Calculations on lutetium pyrosilicate (Lu2Si2O7) [#14] with r2SCAN meta-GGA (remark: without LO-TO splitting) yield a highest optical phonon frequency at Γ of 1151 cm^-1.

Calculations on holes in C3H3KO3 [P21/c] with HSE06+SOC (remark: The holes are so heavy that they may hop rather than move in bands, which the calculation assumes) yield a Seebeck coefficient at 300 K and a carrier concentration of 1e+18 cm⁻³ of 767 μV/K, a Seebeck coefficient at 300 K and a carrier concentration of 1e+19 cm⁻³ of 568 μV/K, a Seebeck coefficient at 300 K and a carrier concentration of 1e+20 cm⁻³ of 370 μV/K and a Seebeck coefficient at 300 K and a carrier concentration of 1e+21 cm⁻³ of 170 μV/K.